Sr6Zr3O10S2 (space group P21/c)
functional: r²SCAN
high-frequency dielectric constant ε∞ (r2SCAN): 4.12

pre-perovskite PbTiO3 (space group I4/m)
functional: r²SCAN
high-frequency dielectric constant ε∞ (r2SCAN): 5.31
experiment: PbTiO3 (P4mm): electronic permittivity 7 (300 K)

LiSrAs (space group P63/mmc)
functional: r²SCAN
high-frequency dielectric constant ε∞ (r2SCAN): 7.53

trigonal BiGeTaO6 (space group P312)
functional: r²SCAN
high-frequency dielectric constant ε∞ (r2SCAN): 5.09

K2NiF4-type Ca2SiO4
functional: r²SCAN
high-frequency dielectric constant ε∞ (r2SCAN): 3.50

Cs2GeSb2 (space group Ibam)
functional: r²SCAN
high-frequency dielectric constant ε∞ (r2SCAN): 6.69

orthorhombic NaGeB3 (space group Amm2)
functional: r²SCAN
high-frequency dielectric constant ε∞ (r2SCAN): 8.62

tetragonal ZnSiN2 (space group P41212)
functional: r²SCAN
high-frequency dielectric constant ε∞ (r2SCAN): 4.68

AgAlSeS (space group Pna21)
functional: r²SCAN
high-frequency dielectric constant ε∞ (r2SCAN): 5.64

tetragonal CsIn4As3Se2 (space group P-4m2)
functional: r²SCAN
high-frequency dielectric constant ε∞ (r2SCAN): 8.49

tetragonal Na6HgTe3 (space group I4/mmm)
functional: r²SCAN
high-frequency dielectric constant ε∞ (r2SCAN): 5.51

cubic MgCd3Te4 (space group P-43m)
functional: r²SCAN
high-frequency dielectric constant ε∞ (r2SCAN): 6.69